clean (110)-oriented InAs surface, C atom (in C2H5Zn; bonded to 3 H and C) of the adsorbed product of the step ZnEt2 → ZnEt* + Et*, coverage 0.64 per nm² by r2SCAN+rVV10 (remark: the product may have lower forms) → bond length C-H 1.09 Å, bond length C-C 1.53 Å, height above the adsorbate-free surface's top heavy atom 3.2 Å
amorphous In-Zn-O with In:Zn = 2:1, O atom (neighbours Zn at 2.07 Å (which has 4 O), In at 2.10 Å (3 O), In at 2.13 Å (5 O), In at 2.27 Å (6 O); 4.04 Å from the defect) at an O vacancy holding one H (charge 0; as H on metal; the missing O was bonded to 3 In; nearest metals In at 2.1 Å, In at 2.2 Å, In at 2.8 Å, In at 2.9 Å and In at 3.5 Å) by r²SCAN (remark: not checked against measurements; a learned potential made the glass; the structure isn't a minimum in HSE06; this form is never the stable one in HSE06) → isotropic ¹⁷O hyperfine coupling -61.0 MHz, principal ¹⁷O hyperfine value (smallest in size) -42.0 MHz, principal ¹⁷O hyperfine value (middle in size) -42.0 MHz, principal ¹⁷O hyperfine value (largest in size) -97.0 MHz
beta-N₄Si₃ (space group P6₃/m), silicon–silicon complex (SiN–SiN), charge -1, spin 1/2, on the N site with 3 Si at a mean 1.73 Å and the N site with 3 Si at a mean 1.73 Å, about C1 symmetry, nucleus: Si with 4 N at 1.73 to 1.74 Å, 5.29 Å from the atom with the most spin by DD-PBE0 on HSE06 geometries (remark: this charge is never the stable one) → net spin on the atom (in its Voronoi cell) 0.011 electrons
α-cristobalite SiO2(101) with 4.9 single silanols per nm², reaction O-Al(iBu)2* + H → O-Al(iBu)* + isobutane (ligand's removal by a hydrogen atom; following O-H* + Al(iBu)3 → O-Al(iBu)2* + isobutane; the grafted Al is bonded to one O and one OH of the surface), 1.63 nm² cell by r2SCAN+rVV10 → H-C distance at the transition state (a bond that the reaction forms) 1.44 Å, Al-C distance at the transition state (a bond that the reaction breaks) 2.20 Å, lower bound on the transition state's imaginary frequency 796 cm-1
SiCl₂I₂ adsorbed on the Co/Si termination of CoSi₂(110) by optB88-vdW//rev-vdW-DF2 (remark: the same calculation in rev-vdW-DF2 missed its lab check) → adsorption energy (negative if bound) -1.07 eV, formation energy (against HCl(g), SiH4(g), HI(g) and H2(g)) -4.02 eV
reaction Ni(CH₂CHCH)* → Ni* + CH₂CHCH* on Al-terminated NiAl(100) by optB88-vdW//rev-vdW-DF2 (remark: this method puts whole depositions too far uphill) → reaction energy (each species adsorbed separately) -0.15 eV
intermediate of the gas-phase ligand exchange Nb(CH3O)5 + SiH3N(CH3)2 → Nb(N(CH3)2)(CH3O)4 + SiH3OCH3, singlet, with both the old and the new bonds by PW6B95-D3(BJ)//ωB97X-D3(BJ) (remark: not checked against measurements) → enthalpy at 298 K relative to the separated reactants -59.3 kJ/mol
bare W(110) surface, etch step CF4(g) → CF2 (on 1 W) + 2 F (each on 1 W) (CF4 breaking its C-F bond), 1.13 nm² cell by r2SCAN+rVV10 (remark: not checked against measurements) → adsorption energy before reaction (negative if bound) -0.22 eV, reaction energy (from the separated reactants to the product) -2.73 eV